* alpha-quartz SiO2 (space group P3221), C on Si's site next to Hf on Si's site, charge +1, C1 symmetry, local vibrational mode: the 2nd highest of 2: RPBE at r²SCAN's lattice (remark: its lab check passed, but had no case like this) harmonic vibrational frequency 1411 cm-1
* amorphous InGaZnO4 generated with a cooling rate of 3 K/ps, hydroxyl's O at interstitial H (charge -1; with two electrons trapped on metals): r²SCAN ΔSCF (remark: a learned potential made the glass; without the cell's charged background, about 0.2 eV higher per unit of positive charge; some sites may ionize in a larger cell; some sites aren't minima in HSE06; most sites include a lasting rearrangement of the glass; most sites are probably less stable than at charge +1) ΔBE(O 1s) vs. the defect-free film's O mean, avg. of the 3 sites bonded to 1 In + 1 Zn 0.21 eV, ΔBE(O 1s) vs. the defect-free film's O mean, avg. of the 3 sites bonded to 1 In + 2 Zn 0.75 eV
* reaction AlCl2Br(g) + e⁻ → AlCl2⁻(g) + Br(g): CCSD(T)//ωB97X-D3(BJ) (remark: not checked against measurements) thermochemical threshold at 0 K 1.90 eV
* HfN (space group Fm-3m), randomly placed H atoms on N sites, 5.8 per 100 lattice sites, or 12% of the N sites: LDA on PBEsol geometries electronic density of states at the Fermi energy, N(E_F) 0.30 states/(eV atom)
* alpha-Al2O3, silicon on the aluminum site adjacent to carbon on the oxygen site (Si_Al–C_O), charge -1, C1 symmetry, local vibrational mode: the 2nd highest of 2: DFT-r2SCAN KE(defect C)/KE(mode) 0.75, modal KE fraction (Al neighbour, 1.86 Å from defect C) 0.06, modal KE fraction (Al neighbour, 1.92 Å from defect C) 0.03, KE(defect Si)/KE(mode) 0.03, angle between the c axis and the displacement of the defect C atom 76 deg
* a free-standing (111) film of 5 cation layers cut from polar orthorhombic (Pca21) ZrO2, polar axis c, 1×2 cell, with 3 × (OH⁻ added on the positive face and H⁺ added on the negative face) per 92 Å² cell: PBEsol on r²SCAN+rVV10 geometries (remark: not checked against measurements; sensitive to the arrangement of H) vacuum level offset ΔE_vac (positive polar face minus negative polar face) 0.60 eV
* reaction Al(C2H5)2(dmap)* → Al(C2H5)2* + dmap* on Al/Ni-terminated NiAl(110), dmap: 1-dimethylamino-2-propoxide: optB88-vdW//rev-vdW-DF2 (remark: this method puts whole depositions too far uphill) reaction energy at infinite separation of the adsorbed species 0.55 eV
* Cl⁻-mediated splitting of MoO2(OH)-OMoO2OH (MoO3 model cluster) at its Mo–O bond under aqueous conditions, 3 additional explicit water molecules, 1 M etchant, pathway in which the metal first binds the incoming group: PBE0-D3(BJ)/SMD//B3LYP-D4 (remark: this method missed its lab check; the change with temperature is unreliable; the metal has fewer neighbors than in many solids, so may react far more easily than its film; the metal may hold too few waters; ωB97M-V's barriers on metals are below measured ones; forms with a further bridge, which can be much lower, were left out) log10(k_Eyring/s⁻¹) per bond at 80 °C with 1 mol/L etchant 7.0
* gas-phase dissociation RuMeF → RuF + CH3: PBE0-D3(BJ)//ωB97X-D3(BJ) (remark: not checked against measurements) BDE(0 K) 2.52 eV
* cubic TaC, tantalum vacancy (V_Ta): DFT-r2SCAN (remark: not checked against measurements) principal value of the isotropic elastic dipole tensor, P (positive = expansive) -5.2 eV
* bare Si(100) slab with p(2×2) dimer buckling, C atom (in CH3; bonded to 3 H, and to Si of the surface) of reacted AlMe2Cl (split into CH3AlCl (on Si) and CH3 (on Si)), surface coverage 0.85 nm⁻²: r²SCAN+rVV10 (remark: other products may be lower) carbon–hydrogen bond length 1.09 angstrom, C–Si bond length to the surface 1.88 angstrom, height z (z = 0 at the top heavy atom of the adsorbate-free surface) 1.5 angstrom
* LaF3(0001), reaction La(OCH3)2* + F* → La vacancy + LaF(OCH3)2(g) at a top La atom (originally bonded to 9 F), simulation cell with a 1.33 nm² cross-section parallel to the surface: r²SCAN+rVV10 (remark: not checked against measurements) energy change on desorption of the etch product 6.52 eV
* atomic N adsorbed on bare hexagonal La2O3(0001), coverage of 0.83 nm⁻²: RPBE-D3//r²SCAN+rVV10 (remark: not checked against measurements; a bond of the surface opens) ΔE_ads (negative means binding) -2.06 eV, adsorption energy relative to ½ N2 3.00 eV
* the reaction CH3N(CH2)CH2* → CH3N(CH)CH2* + H* on Al-terminated RuAl(100): r²SCAN+rVV10//rev-vdW-DF2 (remark: the same calculation in rev-vdW-DF2 missed its lab check) intrinsic activation energy of the surface step, from the adsorbed reactant 1.32 eV
* Σ7 (41-50)[0001] symmetric tilt grain boundary in hcp Ru: DFT-PBEsol (remark: the same calculation in r2SCAN missed its lab check) γ_GB 2.178 J/m^2
* gaseous Zr(NMe2)3: PBE0-D3(BJ) magnitude of the dipole moment 0.15 D, highest occupied molecular orbital (HOMO) energy -3.89 eV, calculated E_gap (HOMO-LUMO) 3.01 eV, vibrational zero-point energy 639.4 kJ/mol, standard entropy S° at 298 K 526 J/(mol K), harmonic frequency of the strongest IR band 2968 cm-1
* gaseous ethoxytrimethylsilane (SiMe3(OEt)), C atom (bonded to 3 H and Si; one of 3 alike), molecule in vacuo: RPBE ΔSCF on r²SCAN+rVV10 geometries C 1s photoelectron peak position on a vacuum-referenced binding-energy scale calibrated with one experimental line 289.75 eV, C 1s binding energy shift relative to C bonded to 4 H in gas-phase CH4 -1.09 eV
* an O vacancy in a stack of amorphous Al2O3 between Ru(0001) electrodes, 7.5 Å from the electrode's outer plane at interface 2, in the amorphous Al2O3, at a site bonded to 3 Al, 10.5×10¹³ per cm²: DFT-r2SCAN (remark: one site in one model; includes a wider rearrangement of the stack; not checked against measurements) formation energy at the Fermi energy of the electrode, using the O2 molecule as the chemical potential reference 4.40 eV, scavenging energy for moving this site's O to an interstitial site inside the electrode (negative = favourable) 5.34 eV, ΔE_seg of O from this site to the nearer interface (negative = favourable) 1.25 eV
* amorphous indium zinc oxide with an atomic In:Zn ratio of 1:3, O atom (of a hydroxyl; neighbours Zn at 1.96 Å (which has 4 O), In at 2.08 Å (5 O); H at 0.976 Å; 0.98 Å from the defect) at interstitial H (charge -1; as a hydroxyl; nearest metals Zn at 2.4 Å, Zn at 2.4 Å, In at 2.5 Å, In at 2.6 Å and Zn at 3.4 Å): HSE06 ΔSCF on r²SCAN geometries (remark: a learned potential made the glass; it may ionize in a larger cell; metals trap two of the electrons, and in HSE06 such forms are almost never as stable as charge +1; without the cell's charged background, about 0.2 eV higher per unit of positive charge) oxygen 1s core-level binding energy minus its mean value in the film without defects 0.73 eV
* orthorhombic Al2 Ti1 (space group Cmmm), 0.2 atomic percent excess titanium, in the setting with a shorter than b: RPBE + dilute-defect thermodynamics (remark: the same calculation in r2SCAN missed its lab check on diffusion in compounds; a lower path may exist) effective activation energy for divacancy-mediated diffusion along the a axis at 300 °C (formation + migration) 4.45 eV, total effective diffusion barrier (formation + migration) for Ti_i along [100] at 300 °C 4.31 eV
* the aqueous cleavage of the Zr-N bond of Zr(OH)3-NHZr(OH)3 (a cluster model of the oxidised surface of a nitride of Zr) by HF, 3 further explicit waters, etchant at 1 mol/L, a path on which the metal first binds the new group: ωB97M-V/SMD//B3LYP-D4 (remark: this method missed its lab check; rough, as its top isn't a saddle; the metal has fewer neighbors than in many solids, so may react far more easily than its film; the metal may hold too few waters; ωB97M-V's barriers on metals are below measured ones; forms with a further bridge, which can be much lower, were left out) gas-phase electronic contribution to the activation free energy at 25 °C 63.7 kJ/mol, solvation contribution to the Gibbs free energy of activation (implicit solvent, 25 °C) -6.3 kJ/mol, zero-point energy contribution to the Gibbs free energy of activation at 25 °C -5.6 kJ/mol, thermal contribution to the activation enthalpy (excluding zero-point energy) at 25 °C 0.1 kJ/mol, ΔG‡ − ΔH‡ at 25 °C (entropic term, −TΔS‡) -1.7 kJ/mol
* amorphous In-Ga-Zn oxide (In:Ga:Zn = 3:1:1), Zn atom (bonded to 5 O; to 4 O without the defect; 3.63 Å from the defect) at an O vacancy (charge 0; the missing O was bonded to 3 In and 1 Ga; nearest metals Ga at 1.6 Å, In at 1.8 Å, In at 2.4 Å, In at 2.7 Å and In at 3.4 Å): LAK on r²SCAN geometries (remark: such values missed their lab check; a learned potential made the glass) ⁶⁷Zn quadrupolar coupling constant C_Q 26.2 MHz
* first transition state in the aqueous cleavage of the Si-N bond of Si(NH2)2(OH)-NHSiH3 (a cluster model of silicon nitride) by water (helped by F⁻), 3 further explicit waters, etchant at 1 mol/L, associative path; at this point: Si-O forms: B3LYP-D4/C-PCM Si–N distance to the leaving group 1.730 angstrom, abs(ν_imag) 136 cm-1, Si···O distance for the bond being formed 2.400 angstrom, angle between the incoming and leaving groups at the reaction center 82 deg
* amorphous In-Ga-Zn oxide (In:Ga:Zn = 4:1:1), O atom (bonded to 2 In and 1 Ga; 3.76 Å from the defect) at an O vacancy (charge 0; the missing O was bonded to 1 In and 2 Ga; nearest metals Ga at 1.4 Å, In at 1.9 Å, Ga at 2.0 Å, In at 3.5 Å and In at 3.6 Å): HSE06 on r²SCAN geometries (remark: such values missed their lab check; a learned potential made the glass) ¹⁷O NMR quadrupolar coupling parameter C_Q 5.16 MHz